First-principles data

## monoclinic zirconium tritelluride (ZrTe3) (space group P2_1/m)
r²SCAN+rVV10 results
volumetric mass density: 6.67 g/cm^3
signed distance to the hull of all other phases (positive above): -16 meV/atom
cohesive energy E_c: 4.20 eV per atom
D(E_F): 0.30 per eV per atom
expt.: density 6970 kg/m³

## orthorhombic dibarium silicide (Ba2Si) (space group Pnma)
r²SCAN+rVV10 results
volumetric mass density: 4.44 g/cm^3
signed distance to the hull of all other phases (positive above): -40 meV/atom
cohesive energy E_c: 3.56 eV per atom

## monoclinic K6Gd4O9 (space group C2/m)
r²SCAN results
volumetric mass density: 5.07 g/cm^3
signed distance to the hull of all other phases (positive above): 31 meV/atom
cohesive energy E_c: 5.07 eV per atom

## ScAl2BC3 (space group P63/mmc)
r²SCAN results
volumetric mass density: 2.75 g/cm^3
signed distance to the hull of all other phases (positive above): 198 meV/atom
cohesive energy E_c: 6.02 eV per atom

## GdI2 (space group P2/c)
r²SCAN+rVV10 results
volumetric mass density: 6.20 g/cm^3
signed distance to the hull of all other phases (positive above): 96 meV/atom
cohesive energy E_c: 3.84 eV per atom
D(E_F): 0.57 per eV per atom

## hexagonal AcIr3In2 (space group P6/mmm)
PBE results
volumetric mass density: 13.62 g/cm^3
signed distance to the hull of all other phases (positive above): 76 meV/atom
cohesive energy E_c: 5.33 eV per atom
D(E_F): 0.73 per eV per atom

## cubic lead magnesium tungstate (Pb2MgWO6) (space group Fm-3m)
r²SCAN+rVV10 results
volumetric mass density: 9.53 g/cm^3
signed distance to the hull of all other phases (positive above): 11 meV/atom
cohesive energy E_c: 5.49 eV per atom
expt.: Pb2MgWO6 (C2221): density 9190 kg/m³

## monoclinic Ca3H2CO4 (space group C2)
r²SCAN results
volumetric mass density: 3.05 g/cm^3
signed distance to the hull of all other phases (positive above): 157 meV/atom
cohesive energy E_c: 5.13 eV per atom